Calculated properties

Calculations on NaLiCa₄Sb₂O₂ (space group I4/mmm) with r2SCAN with spin-orbit coupling yield a relative weight of the Rashba component in the r2SCAN conduction-band-edge spin texture of 0.00 % and a valley splitting at the valence band maximum (r2SCAN) of 0.000 meV.